Calculations on Ca2FeSbO6 (P21/c) with spin-polarised G0W0@r2SCAN (with PBEsol+U's spin-orbit coupling added) yield a conduction band edge spin splitting (r2SCAN+G0W0 with SOC) of 0.00 eV, a G0W0 quasiparticle band gap including spin-orbit coupling (r2SCAN starting point) of 3.47 eV and a spin-orbit-corrected offset of the lowest empty d level above EC in single-shot GW starting from r2SCAN of 0.00 eV.